Calculated properties

Within transition-state theory on HSE06-D3(BJ)//r2SCAN+rVV10, the reaction Si3H8(g) → Si2H5* + SiH3* (dissociative adsorption) at neighbouring atoms of two dimers in one row (bare Si and bare Si) on otherwise H-passivated Si(001)-2×1 surface (surface supercell of 2.36 nm²) (remark: r2SCAN+rVV10 missed its lab check on barriers) is found to have a log10 r (r in s⁻¹ per free site), from the gas phase at 1 Torr and 400 °C of 3.7, a log10 r (r in s⁻¹ per free site), from the gas phase at 1 Torr and 600 °C of 3.1, a log10 r (r in s⁻¹ per free site), from the gas phase at 1 Torr and 800 °C of 2.7, a log10 r (r in s⁻¹ per free site), from the gas phase at 1 Torr and 1000 °C of 2.5, a log₁₀ of the first-order rate constant for reaction from the adsorbed state, in s⁻¹, at 400 °C of 9.8 and a log₁₀ of the first-order rate constant for reaction from the adsorbed state, in s⁻¹, at 600 °C of 10.3.